Calculated properties

Calculations on monoclinic Li₄RuIrO₆ (C2) ((010)-plane biaxial strain: +1.6%) with PET-OMat-S+D3(BJ) (machine-learned potential) yield a V/N of 9.0 Å³/atom.